Relaxed structures from a DFT study of the aqueous half-reaction [GeCl2(OH)3]⁻ + 2 H⁺ + 2 e⁻ ⇌ [GeCl2(OH)]⁻ + 2 H2O

They can include metastable forms and fragments. Learned potentials proposed many of the starting structures.

A dissolved species (2 Cl, 1 Ge, 1 H and 1 O atoms, charge -1, singlet), relaxed in B3LYP-D4 in a continuum of water:
5
pbc="F F F"
Ge 0.951 0.52 -0.124
Cl -0.974 1.956 -0.135
Cl 0.236 -0.82 -1.98
O 0.338 -0.649 1.2
H -0.551 -1.006 1.039

A dissolved species (2 Cl, 1 Ge, 1 H and 1 O atoms, charge -1, singlet), relaxed in B3LYP-D4 in a continuum of water:
5
pbc="F F F"
Ge -0.074 -0.424 0.807
Cl -0.356 1.861 1.377
Cl 2.215 -0.246 0.041
O -0.884 -0.172 -0.874
H -0.9 -1.018 -1.352

A dissolved species with 12 outer waters (2 Cl, 1 Ge, 25 H and 13 O atoms, charge -1, singlet), relaxed in B3LYP-D4 in a continuum of water:
41
pbc="F F F"
Ge 1.115 3.828 -0.287
Cl -1.161 4.447 -0.565
Cl 1.312 2.805 -2.528
O 0.775 2.246 0.631
H 0.027 1.687 0.29
O 2.088 -0.383 -2.591
H 1.936 0.574 -2.474
H 2.267 -0.729 -1.683
O -0.362 -1.907 -0.043
H 0.621 -1.829 -0.005
H -0.657 -1.97 0.894
O -1.543 1.189 -2.872
H -0.745 1.751 -2.896
H -1.2 0.275 -3.012
O 0.86 -0.139 3.843
H 0.419 0.735 3.719
H 0.207 -0.776 3.48
O 2.362 -1.462 -0.074
H 3.027 -2.146 0.092
H 2.498 -0.76 0.627
O -0.405 2.259 3.166
H -1.254 1.83 2.929
H 0.05 2.365 2.298
O -0.436 -1.379 -2.901
H 0.498 -1.047 -2.853
H -0.623 -1.664 -1.985
O -2.55 0.679 2.208
H -3.511 0.796 2.21
H -2.262 0.75 1.262
O -1.184 -1.679 2.615
H -1.804 -0.912 2.548
H -1.665 -2.366 3.101
O -1.304 0.686 -0.169
H -0.954 -0.238 -0.201
H -1.517 0.92 -1.103
O -0.728 -3.43 -4.723
H -0.6 -2.718 -4.05
H -0.158 -4.154 -4.424
O 2.555 0.495 1.723
H 2.034 0.201 2.507
H 1.97 1.172 1.298
